Computed values

| compound | symmetry | functional | remark | E_f [eV per atom] |
|---|---|---|---|---|
| RbAgMgCl4 | I4mm | r2SCAN meta-GGA | - | -1.6 |
| Ag2BiAsO6 | C2 | r2SCAN meta-GGA | - | -0.8 |
| ZrSn2C3 | Imm2 | r2SCAN meta-GGA | - | 0.4 |
| TiNb2CN2 | I4/mmm | DFT (PBEsol) | - | -1.2 |
| CsVSSe2 | P-1 | vdW-DF2 | - | -1.1 |
| TiTaRu2 | Cmcm | r2SCAN+SOC | doubtful: it includes the strain energy of another functional's geometry | -0.6 |
| Ag2CdSnSSe3 | Cm | r2SCAN meta-GGA | - | -0.4 |
| B7N4P3 | I-4m2 | PET-OMAD-S (machine-learned potential) | - | -0.6 |
| GaAlB2N4 | Amm2 | SCAN | doubtful: it includes the strain energy of another functional's geometry | -0.9 |
| YAlCO | P63mc | DFT-LDA | - | -1.8 |
| double perovskite Cs2AgSbBr6 | Fm-3m | r2SCAN meta-GGA | - | -1.4 |
| LiSrP | P63/mmc | SevenNet-l3i5+D3(BJ) (machine-learned potential) | - | -1.0 |